Simulation summary

Ta2Pd3Se8 in #55 / HSE06 / calculated smallest valence-to-conduction band separation at the same k-point: 1.21 eV